Mg4VO5 in No. 166; r2SCAN+U; calculated smallest direct band-gap energy Eg,dir 2.31 eV
Al3NbO6 in No. 194; r2SCAN+rVV10; calculated E_gap 1.64 eV